Simulation summary

At the DFT (PBEsol) level, a neutral arsenic antisite on the palladium site (As_Pd) (12-fold site) in ZrPd5As in #123 (28-atom cell) shows a density of states within about 0.4 eV of the Fermi level of 0.440 states/eV per atom.
At the hybrid DFT (HSE06) level, a neutral H interstitial in PtPbAsO6 in P312 (27-atom cell) shows a density of states within about 0.4 eV of the Fermi level of 0.204 states/eV per atom.
According to DFT (PBEsol), a substitutional zirconium impurity at the titanium site (Zr_Ti) in TiMo3Si2C6 in #156 (1 in 4) has a density of states within about 0.4 eV of the Fermi level of 0.401 states/eV per atom.
According to HSE12s, a substitutional tantalum impurity at the hafnium site (Ta_Hf) in HfZr2Cu in #123 (1 in 8) has a density of states within about 0.4 eV of the Fermi level of 0.729 states/eV per atom.
According to DFT-LDA, a substitutional osmium impurity at the iron site (Os_Fe) in ScFeAl5 in #123 (1 in 4) has a density of states within about 0.4 eV of the Fermi level of 0.416 states/eV per atom.
According to vdW-DF2, a neutral Hf interstitial in Sc2Hf2Zr in R-3m (35-atom cell) (remark: doubtful: a label or description may not fit the structure that was computed) has a density of states within about 0.4 eV of the Fermi level of 1.423 states/eV per atom.
According to hybrid DFT (HSE06), Hf2TaNbC4 in #139 has a density of states within about 0.4 eV of the Fermi level of 0.225 states/eV per atom.
According to GAM, MgScPtAu in #216 has a density of states within about 0.4 eV of the Fermi level of 0.529 states/eV per atom.
At the hybrid DFT (HSE06) level, a substitutional zinc impurity at the silver site (Zn_Ag) in PdAg3 in #194 (1 in 18) shows a density of states within about 0.4 eV of the Fermi level of 0.204 states/eV per atom.
According to MVS, TaSn2S3Se3 in #8 (remark: doubtful: the average over energy may be far from the value at the Fermi level itself, and can even change the other way) has a density of states within about 0.4 eV of the Fermi level of 0.229 states/eV per atom.
At the optB88-vdW level, a substitutional silver impurity at the magnesium site (Ag_Mg) (site 2 of 2) in Mg4NiZn in #69 (1 in 16) shows a density of states within about 0.4 eV of the Fermi level of 0.414 states/eV per atom.
At the DFT (PBEsol) level, a neutral titanium antisite on the tin site (Ti_Sn) in TiPt6Sn in #123 (32-atom cell) shows a density of states within about 0.4 eV of the Fermi level of 0.500 states/eV per atom.
At the hybrid DFT (HSE06) level, a substitutional titanium impurity at the niobium site (Ti_Nb) in NbRh2Pt in #123 (1 in 8) shows a density of states within about 0.4 eV of the Fermi level of 0.459 states/eV per atom.
According to r2SCAN+rVV10, a neutral In interstitial in SrIn5 in F-43m (24-atom cell) has a density of states within about 0.4 eV of the Fermi level of 0.439 states/eV per atom.
At the DFT-LDA level, the neutral tellurium vacancy (V_Te) (site 1 of 2) in Sc4SbTe3 in #139 (32-atom cell) shows a density of states within about 0.4 eV of the Fermi level of 0.702 states/eV per atom.
According to hybrid DFT (HSE06), Ti4C2SbP in P-6m2 has a density of states within about 0.4 eV of the Fermi level of 0.385 states/eV per atom.
At the HSE03 level, a substitutional gold impurity at the rhodium site (Au_Rh) (next to 5 Pt and 7 Rh) in Rh7Pt5 in #12 (1 in 21) shows a density of states within about 0.4 eV of the Fermi level of 1.197 states/eV per atom.
According to hybrid DFT (HSE06), a neutral carbon interstitial (C_i) in VIrRh2 in #123 (32-atom cell) has a density of states within about 0.4 eV of the Fermi level of 0.445 states/eV per atom.
According to DFT (r2SCAN), Ga substituting for Mn in L12 MnPt3 in Pm-3m (1 in 8) has a density of states within about 0.4 eV of the Fermi level of 0.678 states/eV per atom, a spin polarisation near the Fermi level of 12.42 %, a net spin moment of the cell of 31.22 μB and a largest spin moment on one atom of 4.134 μB.
According to DFT (r2SCAN), a substitutional iridium impurity at the cobalt site (Ir_Co) (site 3 of 5) in RuCo in #156 (20% Ir) has a density of states within about 0.4 eV of the Fermi level of 0.979 states/eV per atom, a spin polarisation near the Fermi level of -11.74 %, a net spin moment of the cell of 7.357 μB and a largest spin moment on one atom of 1.922 μB.
According to DFT (PBEsol), Mo substituting for Ir in IrAl3 in P63/mmc (25% Mo) has a density of states within about 0.4 eV of the Fermi level of 0.271 states/eV per atom.
According to BEEF-vdW, a substitutional silver impurity at the platinum site (Ag_Pt) (next to 4 Mg and 8 Pt) in MgPt3 in #65 (2.78% Ag) has a density of states within about 0.4 eV of the Fermi level of 0.646 states/eV per atom.
At the r2SCAN+SOC level, the neutral tungsten vacancy (V_W) in TaWMo5 in #107 (35-atom cell) shows a density of states within about 0.4 eV of the Fermi level of 0.562 states/eV per atom.
At the DFT (PBEsol) level, a neutral H interstitial in Ba2Pd6AlB in C2/m (30-atom cell) (remark: doubtful: it relaxed to a cell whose proportions differ from the given one's by over 8%) shows a density of states within about 0.4 eV of the Fermi level of 0.375 states/eV per atom.